Calculated properties

We ran r²SCAN on Ni$_{3}$VSi$_{2}$ in P$\bar{6}$m2, hexagonal and found that its formation energy from the elements is -0.26 eV per atom. When IrZr$_{3}$ in Pm$\bar{3}$n, cubic is calculated with SOGGA, the formation energy from the elements is -0.45 eV per atom. When Pb$_{2}$FeTiO$_{6}$ in Fm$\bar{3}$m, cubic is calculated with RPA@r2SCAN, the formation energy from the elements is -1.84 eV per atom. We ran LDA on Co$_{3}$Ge$_{2}$Se$_{2}$ in R$\bar{3}$m, rhombohedral (remark: doubtful: it includes the strain energy of another functional's geometry) and found that its formation energy from the elements is -0.19 eV per atom. We ran PBEsol on Mg$_{2}$SrO$_{3}$ in Immm, orthorhombic and found that its formation energy from the elements is -2.73 eV per atom. When AgRb$_{5}$O$_{2}$Te in P4/mmm, tetragonal is calculated with MACE-MPA-0 (machine-learned potential), the formation energy from the elements is -1.02 eV per atom. We ran SevenNet-0 (machine-learned potential) on MgPbAsO$_{4}$F in C2/c, monoclinic and found that its formation energy from the elements is -1.96 eV per atom. When Y$_{2}$Ba$_{2}$O$_{5}$ in P2$_{1}$/c, monoclinic is calculated with PBEsol (remark: doubtful: the cell's symmetry or starting geometry may have kept it from a lower structure), the formation energy from the elements is -3.02 eV per atom. We ran HSE06 on V3W6Mo2 in C2/m and found that its formation energy from the elements is -0.10 eV per atom. When NiZr$_{2}$Si$_{3}$ in P6$_{3}$/mmc, hexagonal is calculated with revTPSS (remark: doubtful: it includes the strain energy of another functional's geometry), the formation energy from the elements is -0.83 eV per atom. When La6ZnCuAl6Si4 in P-62m is calculated with PBEsol, the formation energy from the elements is -0.57 eV per atom. We ran WC on Pt$_{2}$PdAsTe in P2$_{1}$/m, monoclinic (remark: doubtful: it includes the strain energy of another functional's geometry) and found that its formation energy from the elements is -0.22 eV per atom. We ran optB88-vdW on SnPt$_{4}$U in F$\bar{4}$3m, cubic and found that its formation energy from the elements is -0.55 eV per atom. When C$_{12}$H$_{4}$I$_{4}$O$_{2}$S$_{4}$ in P$\bar{1}$, triclinic is calculated with r2SCAN+D4, the formation energy from the elements is 0.03 eV per atom. When dicobalt phosphide in Fm$\bar{3}$m, cubic is calculated with PBEsol, the formation energy from the elements is -0.66 eV per atom. Experimentally, Co2P (rhomb, Pnma) has a formation enthalpy of -187.4 kJ/mol, or -0.6474 eV/atom (298 K). When CoPtCu3Al3 in P4mm is calculated with MACE-MPA-0 (machine-learned potential), the formation energy from the elements is -0.34 eV per atom.